Computed values

O3 adsorbed on Ru(0001) precovered with 2.9 PF3 per nm², 1.02 nm² cell by rev-vdW-DF2 (remark: this method missed its lab check on clean surfaces; an adsorbed state may be short-lived; only a state on top of the layer, and a chemisorbed one may have been missed; it may split as it lands) → adsorption energy (negative if bound) -0.14 eV